DFT results

[HSE06 (relaxed in HSE06)] N on O's site in amorphous InGaZnO4 of low density (4.75 g/cm³), at an O site originally bonded to Ga at 1.86 Å, Ga at 1.89 Å, In at 2.23 Å (remark: a learned potential made the glass; not checked against measurements, and a related check on crystals missed; one site in one model; includes a lasting rearrangement of the glass): transition level below conduction band (+1/0) = 0.69 eV, transition level above valence band (+1/-1) = 1.73 eV, transition level above valence band (+1/0) = 2.03 eV
[HSE06 (relaxed in HSE06)] N on O's site in amorphous In-Ga oxide (In:Ga = 3:1), at an O site originally bonded to In at 2.15 Å, In at 2.16 Å, In at 2.17 Å, In at 2.21 Å (remark: a learned potential made the glass; not checked against measurements, and a related check on crystals missed; the RPA puts such levels lower in energy; one site in one model; includes a lasting rearrangement of the glass): transition level below conduction band (+1/-1) = 1.09 eV